Simulation summary

Si(110)–SiO₂ interface, Si atom (bonded to 2 O at 1.61 to 1.63 Å and 2 Si at 2.31 to 2.34 Å; bonded to the added O; 0.6 Å into the Si from the interface) at interstitial O (charge 0; 2.0 Å into the Si from the interface) in a stack | PBEsol ΔSCF on HSE06 geometries (remark: atoms' shifts narrowly missed their lab check; one small model of the interface; the frozen core made Si's shifts 12% too large in test molecules) | core-level Si 2p binding-energy shift (relative to the mean line inside the Si without the defect): 1.28 eV | initial-state part of the Si 2p shift (relative to the mean line inside the Si without the defect): 0.47 eV | final-state (screening) part of the Si 2p shift (relative to the mean line inside the Si without the defect): 0.81 eV
the aqueous cleavage of the Hf-O bond of HfF3-OHf(OH)3 (a cluster model of HfO2) by HF, 3 further explicit waters, etchant at 1 mol/L, a path on which the metal first binds the new group | ωB97M-V/C-PCM//B3LYP-D4 (remark: this method missed its lab check; the change with temperature is unreliable; the metal has fewer neighbors than in many solids, so may react far more easily than its film; the metal may hold too few waters; ωB97M-V's barriers on metals are below measured ones; forms with a further bridge, which can be much lower, were left out) | log10 of the Eyring rate per bond in s⁻¹ (80 °C, 1 mol/L of etchant): 2.0
clean, dimerized Si₀.₅Ge₀.₅(100) with p(2x2) dimer buckling, Si atom (in ClH2Si; bonded to 2 H and Cl, and to Ge of the surface) of reacted SiH2Cl2 (split into ClH2Si (on Ge) and Cl (on Si)), surface coverage 0.82 nm⁻² | r2SCAN+rVV10 (remark: one random arrangement of the alloy; other products may be lower) | bond length Si-H: 1.48 Å | bond length Si-Cl: 2.08 Å | bond length Si-Ge (to the surface): 2.37 Å | height above the adsorbate-free surface's top heavy atom: 1.7 Å
tetragonal BaTiO₃ (P4mm), Pd_Ti center, Δμi = 0 for all elements, relative to the elemental phases | rev-vdW-DF2 with HSE06 band edges (remark: the perfect host is probably unstable at 0 K; not checked against measurements) | formation energy with Fermi level in mid gap: 8.72 eV | most stable charge with Fermi level in mid gap: 0.00 e